formula, case, theory, remark, result
"reconstructed fluorinated wurtzite ZnO(10-10) surface bearing F, after replacement of 1.5 O atoms per nm² with 2 F each", "reaction O(surface) + 2 HF(g) → 2 F(surface) + H2O(g), 1.34 nm² surface cell", HSE06//r2SCAN+rVV10, "not checked against measurements; a rebuilt layer, which a real surface needn't reach", mean reaction energy (from zero up to this coverage) -1.38 eV; mean reaction energy (from 0.7 per nm² up to this coverage) -1.46 eV
"fluorinated α-Al2O3(0001) surface bearing 15.3 bridging F/nm², after 0.7 O/nm² were each substituted by 2 F", "reaction O(surface) + F2(g) → 2 F(surface) + 1/2 O2(g), 1.37 nm² surface cell", HSE06//r2SCAN+rVV10, "not checked against measurements; a rebuilt layer, which a real surface needn't reach", mean reaction energy (from zero up to this coverage) -3.23 eV
"originally adsorbate-free Si(100) with buckled dimer rows in p(2×2) order, with 6.8 HF nm⁻² added by adsorption", "reaction HF(g) → HF(surface, split or whole), 1.18 nm² surface cell", (RPA+rSE)@PBEsol//r2SCAN+rVV10, "r2SCAN+rVV10 missed its lab check on metals; a rebuilt layer, which a real surface needn't reach", mean reaction energy (from zero up to this coverage) -2.43 eV
"bare Rh(111) following hydrogen adsorption, 12.1 × 10¹⁴ cm⁻² H added", "reaction 1/2 H2(g) → H(surface), 0.75 nm² surface cell", RPBE//r2SCAN+rVV10, r2SCAN+rVV10 missed its lab check; its electronic state is in doubt; r2SCAN+rVV10's magnetism here may be an artefact, mean reaction energy (from zero up to this coverage) -0.33 eV; mean reaction energy (from 8.0 per nm² up to this coverage) -0.30 eV
fully Si–OH terminated 4H-SiC(0001) (one OH per top Si) after F replaces 12.2 × 10¹⁴ OH per cm², "reaction OH(surface) + 1/2 F2(g) → F(surface) + 1/2 O2(g) + 1/2 H2(g), 0.98 nm² surface cell", RPBE//r2SCAN+rVV10, "r2SCAN+rVV10 missed its lab check on metals; a rebuilt layer, which a real surface needn't reach; on the hexagonally stacked one of this polytype's two terraces; the starting surface has a lower form", mean reaction energy (from zero up to this coverage) -0.68 eV
MoS2 (monolayer) after 1:2 replacement of sulfur by oxygen (5.7 S nm⁻² replaced), "reaction S(surface) + 2 H2O(g) → 2 O(surface) + H2S(g) + H2(g), 1.40 nm² surface cell", rev-vdW-DF2//r2SCAN+rVV10, "not checked against measurements; a rebuilt layer, which a real surface needn't reach", mean reaction energy (from zero up to this coverage) 2.48 eV; mean reaction energy (from 2.9 per nm² up to this coverage) 1.98 eV
"(100)-(2×1) Si0.5Ge0.5 with a single H on each dimer atom, after trading 6.5 H per nm² for Br", "reaction H(surface) + 1/2 Br2(g) → Br(surface) + 1/2 H2(g), 1.23 nm² surface cell", RPBE//r2SCAN+rVV10, r2SCAN+rVV10 missed its lab check on metals; one random arrangement of the alloy, mean reaction energy (from zero up to this coverage) -1.03 eV
"bare Cu(111) following nitrogen adsorption, 9.1 × 10¹⁴ cm⁻² N added", "reaction 1/2 N2(g) → N(surface), 0.66 nm² surface cell", r2SCAN+rVV10, "this method missed its lab check; a rebuilt layer, which a real surface needn't reach", mean reaction energy (from zero up to this coverage) 0.82 eV; mean reaction energy (from 6.1 per nm² up to this coverage) 0.43 eV
fluorinated bixbyite In2O3(111) (3.4 bridging F/nm²) after adsorption of 3.4 HF/nm², "reaction HF(g) → HF(surface, split or whole), 1.78 nm² surface cell", HSE06//r2SCAN+rVV10, "not checked against measurements; a rebuilt layer, which a real surface needn't reach", mean reaction energy (from zero up to this coverage) -1.09 eV; mean reaction energy (from 2.3 per nm² up to this coverage) -1.10 eV
"SiO2(101) (α-cristobalite, 4.9 F/nm² termination + 3.7 adsorbed HF/nm²)", "reaction HF(g) → HF(surface, split or whole), 1.63 nm² surface cell", HSE06//r2SCAN+rVV10, "not checked against measurements; a rebuilt layer, which a real surface needn't reach", mean reaction energy (from zero up to this coverage) -0.41 eV; mean reaction energy (from 2.5 per nm² up to this coverage) -0.56 eV
"hydroxylated monoclinic ZrO2(-111), with 4.5 bridging OH per nm², after replacing 0.8 OH per nm² by F", "reaction OH(surface) + HF(g) → F(surface) + H2O(g), 1.33 nm² cell", r2SCAN+rVV10, not checked against measurements, mean reaction energy (from zero up to this coverage) -0.56 eV
"bare Ag(111) following chlorine adsorption, 6.9 × 10¹⁴ cm⁻² Cl added", "reaction HCl(g) → Cl(surface) + 1/2 H2(g), 0.86 nm² surface cell", rev-vdW-DF2//r2SCAN+rVV10, r2SCAN+rVV10 missed its lab check, mean reaction energy (from zero up to this coverage) -0.64 eV
"TiN(100) slab, initially bare, with O surface coverage of 2.8 atoms per square nanometre", "reaction O(g) → O(surface), 0.71 nm² surface cell", rev-vdW-DF2//r2SCAN+rVV10, "not checked against measurements; a rebuilt layer, which a real surface needn't reach", mean reaction energy (from zero up to this coverage) -5.97 eV
"initially bare rutile TiO2(110), after adsorbing 1.7 HCl per nm²", "reaction HCl(g) → HCl(surface, split or whole), 1.15 nm² cell", rev-vdW-DF2//r2SCAN+rVV10, not checked against measurements; sensitive to the slab's thickness, mean reaction energy (from zero up to this coverage) -1.28 eV; mean reaction energy (from 0.9 per nm² up to this coverage) -1.24 eV
"initially clean NiSi(010) (Pnma setting, b the shortest axis) after adsorption of 14.2 F/nm²", "reaction HF(g) → F(surface) + 1/2 H2(g), 1.13 nm² surface cell", RPBE//r2SCAN+rVV10, "not checked against measurements; a rebuilt layer, which a real surface needn't reach; the starting surface has a lower form", mean reaction energy (from zero up to this coverage) -0.95 eV
"initially bare Al(110), after adsorbing 8.9 Cl per nm²", "reaction Cl(g) → Cl(surface), 0.90 nm² cell", RPBE//r2SCAN+rVV10, "r2SCAN+rVV10 missed its lab check; a rebuilt layer, which a real surface needn't reach", mean reaction energy (from zero up to this coverage) -3.31 eV
"bare Mo(110) following nitrogen adsorption, 14.3 × 10¹⁴ cm⁻² N added", "reaction N(g) → N(surface), 0.84 nm² surface cell", r2SCAN+rVV10, "this method missed its lab check; a rebuilt layer, which a real surface needn't reach", mean reaction energy (from zero up to this coverage) -6.24 eV
InP(110) slab with 0.7 HCl per nm² adsorbed on its originally bare surface, "reaction HCl(g) → HCl(surface, split or whole), 1.47 nm² surface cell", HSE06//r2SCAN+rVV10, r2SCAN+rVV10 missed its lab check on metals, mean reaction energy (from zero up to this coverage) -1.30 eV
"bare W(110) following oxygen adsorption, 14.2 × 10¹⁴ cm⁻² O added", "reaction 1/2 O2(g) → O(surface), 0.85 nm² surface cell", rev-vdW-DF2//r2SCAN+rVV10, r2SCAN+rVV10 missed its lab check, mean reaction energy (from zero up to this coverage) -4.06 eV; mean reaction energy (from 10.6 per nm² up to this coverage) -3.62 eV
"bare Pt(111) following bromine adsorption, 1.2 × 10¹⁴ cm⁻² Br added", "reaction HBr(g) → Br(surface) + 1/2 H2(g), 0.80 nm² surface cell", r2SCAN+rVV10, this method missed its lab check; r2SCAN+rVV10's magnetism here may be an artefact, mean reaction energy (from zero up to this coverage) -1.25 eV
"bare Ru(0001) following bromine adsorption, 5.3 × 10¹⁴ cm⁻² Br added", "reaction HBr(g) → Br(surface) + 1/2 H2(g), 0.76 nm² surface cell", RPBE//r2SCAN+rVV10, r2SCAN+rVV10 missed its lab check, mean reaction energy (from zero up to this coverage) -1.47 eV
rearranged bare monoclinic HfO2(001) after adsorption of 17.1 HF/nm², "reaction HF(g) → HF(surface, split or whole), 1.05 nm² surface cell", r2SCAN+rVV10, "not checked against measurements; a rebuilt layer, which a real surface needn't reach", mean reaction energy (from zero up to this coverage) -1.55 eV; mean reaction energy (from 11.4 per nm² up to this coverage) -0.96 eV
"initially bare AlN(10-10), after adsorbing 4.3 H per nm²", "reaction 1/2 H2(g) → H(surface), 0.93 nm² cell", HSE06//r2SCAN+rVV10, not checked against measurements, mean reaction energy (from zero up to this coverage) -0.94 eV; mean reaction energy (from 2.2 per nm² up to this coverage) -1.04 eV
"initially bare Ir(100), after adsorbing 3.4 H per nm²", "reaction H(g) → H(surface), 1.18 nm² cell", RPBE//r2SCAN+rVV10, r2SCAN+rVV10 missed its lab check, mean reaction energy (from zero up to this coverage) -2.81 eV
"MgO(100), starting from the clean surface, with 2.8 O per nm² each exchanged for 2 Br", "reaction O(surface) + Br2(g) → 2 Br(surface) + 1/2 O2(g), 1.41 nm² surface cell", r2SCAN+rVV10, "not checked against measurements; a rebuilt layer, which a real surface needn't reach", mean reaction energy (from zero up to this coverage) 0.38 eV
initially clean Ge(100)-p(2×2) with buckled dimers after adsorption of 0.8 O atoms per nm², "reaction O(g) → O(surface), 1.28 nm² surface cell", HSE06//r2SCAN+rVV10, "r2SCAN+rVV10 missed its lab check on metals; a rebuilt layer, which a real surface needn't reach", mean reaction energy (from zero up to this coverage) -4.98 eV
"reconstructed, initially clean β-Ga2O3(010) slab with 2 Br substituted for each of 0.7 O atoms per nm²", "reaction O(surface) + Br2(g) → 2 Br(surface) + 1/2 O2(g), 1.37 nm² surface cell", r2SCAN+rVV10, "not checked against measurements; a rebuilt layer, which a real surface needn't reach", mean reaction energy (from zero up to this coverage) -1.94 eV
"bromine-modified amorphous InGaZnO4 (bare starting surface, 3.4 substitutions/nm², each replacing one O with 2 Br)", "reaction O(surface) + 2 HBr(g) → 2 Br(surface) + H2O(g), 1.16 nm² surface cell", rev-vdW-DF2//r2SCAN+rVV10, "not checked against measurements; a rebuilt layer, which a real surface needn't reach; one patch of a glass that a learned potential made", mean reaction energy (from zero up to this coverage) -2.53 eV; mean reaction energy (from 1.7 per nm² up to this coverage) -2.21 eV
"hydroxylated rutile SnO2(110), with 4.7 terminal OH and 4.7 bridging OH per nm², after replacing 9.3 OH per nm² by F", "reaction OH(surface) + 1/2 F2(g) → F(surface) + 1/2 O2(g) + 1/2 H2(g), 1.29 nm² cell", RPBE//r2SCAN+rVV10, not checked against measurements; sensitive to the slab's thickness, mean reaction energy (from zero up to this coverage) -0.45 eV
"rearranged form of bare β-Si3N4(0001), after replacing 2 N by 3 O at 2.7 places per nm²", "reaction 2 N(surface) + 3/2 O2(g) → 3 O(surface) + N2(g), 1.50 nm² surface cell", HSE06//r2SCAN+rVV10, "not checked against measurements; a rebuilt layer, which a real surface needn't reach; its edge-sharing tetrahedra may be unusually reactive", mean reaction energy (from zero up to this coverage) -10.92 eV
initially unpassivated cubic TaN(100) with chlorine adsorbed to an areal density of 5.2 atoms/nm², "reaction HCl(g) → Cl(surface) + 1/2 H2(g), 0.77 nm² surface cell", RPBE//r2SCAN+rVV10, not checked against measurements; r2SCAN+rVV10's magnetism here may be an artefact; the starting surface has a lower form, mean reaction energy (from zero up to this coverage) -1.41 eV
"RuAl(110) slab, initially bare, with N surface coverage of 12.0 atoms per square nanometre", "reaction N(g) → N(surface), 1.00 nm² surface cell", rev-vdW-DF2//r2SCAN+rVV10, "r2SCAN+rVV10 missed its lab check; a rebuilt layer, which a real surface needn't reach; r2SCAN+rVV10's magnetism here may be an artefact", mean reaction energy (from zero up to this coverage) -5.65 eV